DFT results

Crystal; Space group; Functional; Resistivity ρ at 300 K [μΩ·cm]
ZrAgCd₂; P4/mmm, #123; PBEsol; 32.2
HfNbCN; I4₁md, #109; r2SCAN; 39.7
ScTiSi; P4/nmm; PBEsol; 46.9
YHf₂Rh₃; P4/mmm, #123; PBEsol; 28.7